Computed values

At the LDA level, LaO6Sc2Y in P-3m1, No. 164 shows a CBM effective mass of 0.94 mₑ.

At the PET-OMat-S+D3(BJ) (machine-learned potential) level, InNbO4 in P2/c (+1.8% shear strain between [001] and [010]) shows an energy relative to the unstrained structure of 0.805 meV/atom and a tangential stress of 1.152 GPa.

According to SevenNet-l3i5 (machine-learned potential), FeLa2O6Si in P-1, No. 2 (remark: not the ground state) has a bulk elastic modulus of 152 GPa.

At the PET-OMat-S (machine-learned potential) level, Cu3Ni3Sn2 in R3m, No. 160 (remark: without LO-TO splitting) shows a maximum zone-center phonon frequency (no LO-TO splitting) of 211 cm-1.

At the PBE+D3(BJ) level, HfS2 in I-42d, No. 122 shows an arithmetic mean of the Voigt and Reuss shear moduli of 8.82 GPa, a Hill-averaged Young's modulus of 22.62 GPa, an energy difference ΔE with respect to the octahedral 1T phase of 394.9 meV/atom, a νH of 0.283 and a longitudinal acoustic velocity (polycrystalline average) of 2.426 km/s.

At the GLLB-SC level, AlIn2Ga3N6 in Cm (+1.5% uniaxial strain along [100], other dimensions held) shows a harmonic mean of the directional hole effective masses of 0.417 mₑ.

According to PBE, AgCu3Ni2Sn2 in Amm2, No. 38 ((010) in-plane biaxial strain of -3%) has a N(E) within ~0.2 eV of EF of 0.447 states/eV per atom, an energy relative to the unstrained structure of 9.730 meV/atom and an average in-plane stress (tensile positive) of -1.799 GPa.

At the LDA level, O4SiSn in Cmmm, No. 65 shows a mean atomic volume of 9.7 Å³/atom.

According to PET-OMat-S (machine-learned potential), AlGaN2 in P3m1, No. 156 has an arithmetic mean of the Voigt and Reuss shear moduli of 117.5 GPa, a Hill-averaged Young's modulus of 289.4 GPa, a relative energy vs. the Pmn21 polymorph of 3.16 meV/atom, a νH of 0.232, an empirical Vickers hardness estimate of 17.74 GPa and a longitudinal acoustic velocity (polycrystalline average) of 8.523 km/s.

According to PBEsol, Ge5Sn3 in Cm, No. 8 (+2.25% [010]/[100] shear strain) has a N(E) within ~0.2 eV of EF of 0.157 states/eV per atom.

According to rev-vdW-DF2, MoReS4 in R3m, No. 160 (at 1.5 GPa) has a N(E) within ~0.2 eV of EF of 0.645 states/eV per atom.

According to r2SCAN, beta-HgS has a longitudinal acoustic velocity (polycrystalline average) of 3.226 km/s, a S-wave velocity of the polycrystalline material of 1.378 km/s and a Debye characteristic temperature from elastic data of 155.9 K. Measurements on HgS (cinnabar, P3121) find a longitudinal speed of sound of 2.4 km/s and a transverse speed of sound of 1.27 km/s. Measurements on HgS (phase not stated) find a Debye temperature of 152 K (calorimetric, extrapolated to 0 K).